Calculated properties

According to r2SCAN, Ga substituting for Be in Be2Ge2P3As [C2] (1 in 8) has a lattice parameter a of 11.77 Å, a b lattice parameter of 5.265 Å, a lattice parameter c of 5.296 Å, an average distance from the impurity site to the 4 nearest atoms of 2.352 Å and a volumetric strain based on volume per atom of 1.619 %.
At the HSE06 level, antimony at the arsenic position (SbAs) (4-fold site) in Ca2TiRh4As3 [No. 115] (1-in-9 replacement) shows a substitutional energy of 0.36 eV.